Computed values

GeBi2Te4 in R-3m, #166, 2D slab, 1 monolayer / LDA / electron affinity 4.5 eV
Sn2SiGe3 in Cm, #8, (010) face, hydrogen-terminated film, 8.4 Å thick / HSE06 / electron affinity 3.2 eV